* Ag1 As1 Na4 Se1 (Imma, No. 74): r2SCAN meta-GGA formation energy -0.8 eV per atom